With HSE06, we obtain for the Se_O defect in monoclinic HfO2 (charge +1, spin 1/2, on the O site with 3 Hf at a mean 2.08 Å, about C1 symmetry, nucleus: O with 4 Hf at 2.17 to 2.27 Å, 2.81 Å from the atom with the most spin) (remark: this charge is never the stable one) a principal component of A(¹⁷O) with the smallest absolute value of -17.1 MHz, a ¹⁷O A-tensor eigenvalue of intermediate magnitude of -17.1 MHz, a ¹⁷O principal hyperfine coupling constant (largest in magnitude) of -45.6 MHz and a core-polarization contribution to the ¹⁷O isotropic hyperfine coupling constant of 7.74 MHz.
Calculations on an N atom (in F2HN, which has no bond to the surface; bonded to H and 2 F; donating an H bond to F) of reacted NF3 (split into F2HN (with H from the slab, with no bond to the surface) and F (on Si)) on H–Si(110) (one Si–H bond per top-layer atom) (adsorbate coverage of 0.80 per nm²) with PBEsol ΔSCF on r²SCAN+rVV10 geometries (remark: other products may be lower; less sure, as electrons probably drifted into a level that the hole pulls down; a charge-transfer final state, so the main line may lie higher) yield a binding energy E_b of the nitrogen 1s level with respect to the vacuum level of the surface without adsorbates (calibrated to one measured line) of 408.01 eV.
With r²SCAN+rVV10, we obtain for rearranged OH-terminated amorphous Al2O3 after adsorption of 0.9 HCl/nm² (1.11 nm^2 surface supercell) (remark: a rebuilt layer, which a real surface needn't reach; one patch of a glass that a learned potential made) an E_v of the slab's upper half relative to E_vac of -6.03 eV and a lowest unoccupied eigenvalue of the upper half of the slab, aligned to the vacuum level of -1.76 eV.
With r2SCAN, we obtain for Mg at the (21-31) twin boundary in hcp Ru (solute on the Ru site 1.6 Å away from the interface plane, boundary area of 0.93 nm² per solute atom) (remark: this method missed its lab check) a solute binding energy relative to a substitutional site in bulk Ru, negative if bound of -0.67 eV.
Calculations on a C vacancy near the interface of nitridated SiO2 with the polar faces of 4H-SiC (6.4 Å into the 4H-SiC from interface 1, the Si face, (0001), of 4H-SiC against nitrided SiO2, at a site bonded to 4 Si) with HSE06 (remark: one site in one model) yield a net spin moment of the cell at charge +1 of 1 μ_B, a shortest Si-Si distance across the vacancy in charge state +1 of 2.92 Å and a Hirshfeld spin moment of the Si atom carrying the most spin, charge state +1 of 0.15 μ_B.
Calculations on the P_N–Sc_Ga center in wurtzite GaN [P63mc] (spin state with total moment 1 μB for defect charge +1 and 0 μB for defect charge 0) with DD-r²SCAN (remark: the pair isn't bound at some charges; such values missed their lab check) yield an effective phonon frequency ħΩ for charge state +1 in the +1/0 configuration coordinate diagram of 34 meV, a relaxation energy in charge state 0, from the equilibrium geometry of charge state +1 of 0.59 eV, a Huang–Rhys factor S for relaxation in charge state 0 from the geometry of charge state +1 of 13, an effective phonon frequency ħΩ for charge state 0 in the +1/0 configuration coordinate diagram of 39 meV and a PL band width W(0 K) for electron capture by the +1 state of 0.42 eV.
With optB88-vdW//rev-vdW-DF2, we obtain for the reaction TaCp2N* → TaCpN* + (Cp)* on N-terminated ε-TaN(10-11) (remark: the same calculation in rev-vdW-DF2 missed its lab check; an adsorbate's ring lies on the surface, and has nearly left its metal) an activation barrier relative to the adsorbed reactant of 0.22 eV.
Calculations on the Ge_Zn defect in cubic ZnS (spin state with total moment 1 μB for defect charge +1 and 0 μB for defect charge 0) with HSE06 (remark: such energies were too low in their lab check) yield a vertical transition energy for radiative electron capture, initial charge state +1 of 1.02 eV, an optical ionization energy (vertical) for electron detrapping from charge 0 of 2.28 eV, a vertical emission energy for radiative capture of a hole by the defect in charge state 0 of 1.09 eV and a vertical optical transition energy for hole ionization at q = +1 of 2.35 eV.
Calculations on an O atom (neighbours Zn at 1.89 Å (which has 4 O), Zn at 1.99 Å (4 O), In at 2.08 Å (5 O)) in amorphous InGaZnO4 of low density (5.24 g/cm³) (defect-free, quenched sample 6, 1 eV broadening, energy scale calibrated to ZnO's measured peak) with r²SCAN with half a core hole (remark: such values missed their lab check; a learned potential made the glass) yield an O K-edge absorption onset at a cross section of 0.25 Mb of 531.10 eV, an O K-edge XAS centroid (528–548 eV) of 538.66 eV, an energy of the 1st of 3 peaks in the oxygen K-edge X-ray absorption spectrum of 534.4 eV, an O K-edge XAS peak position (peak 2 of 3) of 535.9 eV and an O K-edge XAS peak energy E_peak (3rd of 3) of 540.9 eV.
Calculations on an isolated tungsten adatom on the (110) surface of tantalum subjected to 1.5% tensile biaxial strain with r²SCAN+rVV10 (remark: not checked against measurements) yield an activation energy for adatom hopping along the easiest direction of 0.856 eV.
Calculations on the band of the O-H stretch of hydrogen-bonded OH bonded to Hf and Si (one mode per cell) at the reacting site before the step O-HfBr3* + NH3 → O-HfBr2(NH2)* + HBr (earlier: HfBr4 binds at O-H and loses Br as HBr) on α-cristobalite SiO2(101) with 4.9 single silanols per nm² (1.6 nm² cell) with r²SCAN+rVV10 yield a mean bond length ⟨r⟩ of the stretching bonds of 0.979 Å, a Cartesian interatomic force constant along the bond of 42.4 eV/Å² and a hydrogen-bonding distance r(H···O) of 2.11 Å.
With r2SCAN, we obtain for bulk AlSb (F-43m) in which 1.56% of the aluminum sites are occupied by tin (impurity density 2.7×10²⁰ cm⁻³) (neutral dopants in a periodic supercell, lattice constants fixed at the undoped r2SCAN+rVV10 values, without SOC) (remark: not checked against measurements; the conduction band edge is ill-defined) a doping-induced shift of the lowest level of the split conduction band edge of -0.175 eV, a spectral weight of the lowest CBM-derived level of 22 %, a dopant-induced shift of the second-lowest CBM sublevel of 0.021 eV and a spectral weight of the second-lowest level of the split conduction band edge of 77 %.
With r²SCAN on r²SCAN+rVV10 geometries, we obtain for one N2 molecule in a-CaMgSi2O6 (at the minimum-energy site of one simulation cell, centre 2.45 Å from the closest atom of the guest-free glass, closest contact N···O = 2.63 Å) (remark: not checked against measurements; a learned potential made the glass) a solution energy (relative to the free gas, negative if bound) of 0.44 eV.
Calculations on a recoiling Al atom in AlN [P63mc] (wurtzite structure, bonded to 4 N, 192-atom cell at 0 K, kicked along [-0.52 1 -0.48 0.13], 41° from pointing at a bonded neighbour, on a line that passes 0.4 Å from the Al atom 3.1 Å ahead, one trajectory after a recoil of 61.6 eV) with r²SCAN molecular dynamics yield a time to peak potential energy of 69.4 fs, a recoil atom displacement at peak potential energy of 3.59 Å, a minimum Al–Al pair separation r_min attained in the simulation box of 1.41 Å, a minimum Al–N pair separation r_min attained in the simulation box of 1.33 Å and a minimum N–N pair separation r_min attained in the simulation box of 1.34 Å.
Calculations on HO2⁻ attack on the Ti-N bond of Ti(OH)3-NH2 in water, with the O-O bond of HO2⁻ kept intact (cluster model of an oxidised Ti nitride surface) (microsolvated by 3 extra waters, 1 mol/L etchant, metal binds the entering ligand first) with LC-ωPBE-D3(BJ)/SMD//B3LYP-D4 (remark: this method missed its lab check; the change with temperature is unreliable; the metal has fewer neighbors than in many solids, so may react far more easily than its film; the metal may hold too few waters; ωB97M-V's barriers on metals are below measured ones) yield a log10 of the reaction rate per bond in 1/s from the Eyring equation at 80 °C with 1 M etchant of 9.3.
Calculations on a free-standing (111) slab, 1.82 nm thick, of Nb [Im-3m] (number of atomic layers: 19, T: 300 K, transport axis: [1-21]) with PBEsol + non-self-consistent spin-orbit coupling on rescaled r²SCAN geometries (remark: not checked against measurements; functionals differ widely on its moments) yield a ballistic conductance normalised to width of 14.8 G₀/nm, a Sharvin conductance per unit cross section G_Sh/A of 0.637 ×10¹⁵ S/m², a bulk-normalized ballistic conductance per area of 0.331 and a conductivity normalised by its bulk value at the same constant τ of 0.133.
With RPBE//rev-vdW-DF2, we obtain for the SiH2I2* → SiHI2* + H* step on Ni/Si-terminated NiSi(111) carrying 1.9 preadsorbed acetylacetonate (acac) ligands per nm² (1.54 nm² cell, acac: acetylacetonate) (remark: a lower path may have been missed; the saddle is mainly another motion than the bond's breaking) a reverse E_a relative to isolated adsorbed products of 1.20 eV and an E_TS − E(gas-phase reactant) of 0.74 eV.
With PBEsol, we obtain for Mo_3 on bare La2O3(0001) (hexagonal phase) (most stable structure located, not reacted with the substrate) (remark: the same calculation in r2SCAN+rVV10 missed its lab check) a cluster binding energy per atom vs. separated adatoms on the surface (positive = bound) of 2.89 eV, a binding energy of one atom to the rest of the adsorbed cluster, relative to an isolated adatom (positive if bound) of 3.74 eV, an E/atom above the bulk metal of 3.08 eV and a cluster binding energy per atom with respect to atoms in vacuum (> 0 if bound) of 4.04 eV.
With HSE06, we obtain for Se-site Ru in free-standing 2H-MoSe2 single layer (remark: a hybrid suits the metal reservoir poorly; not checked against measurements) a formation energy of the neutral defect with hcp Ru and solid Se as references of 4.10 eV.
Calculations on an O atom (bonded to 3 In and 1 Zn; 3.87 Å from the defect) at an O vacancy (charge +2; the missing O was bonded to 4 In and 1 Zn; nearest metals Zn at 2.3 Å, In at 2.4 Å, In at 2.4 Å, In at 2.5 Å and In at 2.8 Å) in a-InZnO (In:Zn = 2:1) with r2SCAN (remark: such values missed their lab check; a learned potential made the glass; includes a lasting rearrangement of the glass) yield a ¹⁷O quadrupolar coupling constant C_Q of -1.17 MHz and an asymmetry η_Q of the quadrupole coupling tensor of 0.69.
Calculations on RuCp2 adsorbed on hydroxylated monoclinic ZrO2(001), with 7.5 bridging OH per nm² (molecular adsorbate, areal density 0.93 nm⁻²) with ωB97M-V//r²SCAN+rVV10 (remark: not checked against measurements) yield an adsorption energy E_ads (negative = exothermic) of -0.79 eV.
With HSE06 ΔSCF on r²SCAN+rVV10 geometries, we obtain for an O atom (in O2; bonded to O, and to Ge of the surface; one of 2 alike) of reacted O2 (inserted into a surface Ge-Ge bond) on OH- and H-passivated Ge(100)-2×1 (one of each per dimer, OH lining one side of the row and H the other) (adsorbate coverage of 0.78 per nm²) (remark: other products may be lower; less sure, as electrons probably drifted into a level that the hole pulls down) a binding energy E_b of the oxygen 1s level with respect to the vacuum level of the surface without adsorbates (calibrated to one measured line) of 536.14 eV.
With r2SCAN, we obtain for an O atom (bonded to 3 In and 1 Zn; 2.94 Å from the defect) at interstitial H (charge -1; as H on metal; nearest metals Zn at 1.7 Å, Zn at 1.7 Å, Zn at 2.6 Å, Zn at 2.7 Å and Zn at 3.0 Å) in a-In–Ga–Zn–O with cation ratio In:Ga:Zn = 2:1:3 (remark: not checked against measurements; a learned potential made the glass; usually not the lowest form at this charge; includes a lasting rearrangement of the glass; without the cell's charged background, about 0.2 eV higher per unit of positive charge; with the core hole its sign may differ) an O 1s binding energy shift in the initial-state approximation, relative to the O mean in the pristine film of -0.18 eV and an O 1s binding energy shift in the initial-state approximation, relative to the same atom without the defect of 0.15 eV.
With PBEsol (partly with r²SCAN force constants) + T-matrix and Boltzmann transport, we obtain for the Ag_Zn defect in wurtzite ZnO [P63mc] (direction-averaged, q = -1, n_def = 1e20 cm⁻³, carrier-phonon scattering not included) (remark: the same calculation in r2SCAN missed its lab check on dopants that give free carriers; the defect's scattering is probably a little low; rough, as an atom is too loosely held to be harmonic) a 200 K lattice thermal conductivity of 33.9 W/(m·K), a 400 K lattice thermal conductivity of 19.7 W/(m·K) and a 600 K lattice thermal conductivity of 13.5 W/(m·K).